Computed values

vdW-DF2 gives a TiNbSi2(010) slab [Immm] (4.5 Å thick) a density of states within about 0.2 eV of the Fermi energy of 0.582 states/eV per atom. PET-OMat-S+D3(BJ) (machine-learned potential) gives CaSc2Te2Se2 [P2/m] a cell volume per atom of 27.5 A^3/atom. rev-vdW-DF2 predicts that the point defect As_Se (next to 2 Ge and 1 Sn) in ordered Sn0.5Ge0.5Se2 [P2/m] (site fraction 1/16) has a density of states within about 0.4 eV of the Fermi energy of 0.322 states/eV per atom. PBEsol predicts that the (110) surface of PtCuAl4 [Cmme] (4.4 Å film) has a mean nearest-neighbour (NN) spacing of 2.524 angstrom, an extent of the slab's atomic coordinates along the surface normal of 2.704 angstrom and a closest atom–atom distance of 2.488 angstrom. rev-vdW-DF2 gives an atomically thin sheet of MoSSe [P3m1] (2L) an ionization potential of 6.00 eV. r2SCAN gives the point defect Ga_Si (site 1 of 2) in HfSiC2 [P3m1] (site fraction 1/8) a substitution energy E_sub of 1.90 eV. r2SCAN predicts that the point defect Se_S in ordered ZnS0.5Te0.5 [R3m] (site fraction 1/7) (remark: doubtful: it includes the strain energy of another functional's geometry) has a substitution energy E_sub of 0.10 eV. LDA gives the neutral point defect V_Si in Sn2SiC [R3m] (calculated in a cell of 28 atoms) an average outward relaxation of the first-neighbor shell around the defect of -0.105 angstrom and a maximum atomic displacement in the host lattice of 0.472 angstrom. PBE gives Mn2FeCo3P3 [Amm2] a largest single-site spin moment (m_max) of 2.692 μB. r2SCAN predicts that Na5LiC6 [Imm2] has a Na–neighbour distance averaged over the 7 closest atoms of 2.685 angstrom. PBEsol predicts that the point defect Hg_Al (site 1 of 2) in InGaAlN3 [P3m1] (site fraction 1/6) has a lattice parameter a of 3.296 angstrom, a length of lattice vector c of 16.16 angstrom, an average nearest-neighbor distance at the 4-coordinate dopant site of 2.268 angstrom and a change in cell volume per atom of 2.513 %. r²SCAN+D3(BJ) predicts that a sheet of In3GaTe4 [Pm] (3 layers) (remark: doubtful) has an ionization potential of 5.19 eV.